Calculated properties

DFT (r2SCAN) predicts that Si at the Σ9 (221)[1-10] symmetric tilt grain boundary in bcc Mo (substituting for Mo, 1.12 solute atoms per nm²) has a shortest Si-Mo distance of 2.40 Å, a Bader charge of the Si solute of -0.59 e and an expansion normal to the boundary, relative to the clean one of -0.05 Å.